When the Al_Si defect in quartz (SiO2) in P3221 (total spin moment of 1 μB in the 0 charge state and 0 μB in the -1 charge state) is calculated with r²SCAN, the mass-weighted displacement ΔQ between the charge states (0/-1) is 1.08 amu^½ Å and the largest displacement of an atom between the charge states (0/-1) is 0.06 Å.

We ran HISS on a vacancy of C next to a vacancy of Si in 4H-SiC in P63mc (on the hexagonal site of C and the quasi-cubic site of Si, net spin 0 μB at charge -2 and 1 μB at charge -3) and found that its mass-weighted displacement ΔQ between the charge states (-2/-3) is 1.70 amu^½ Å and its largest displacement of an atom between the charge states (-2/-3) is 0.19 Å.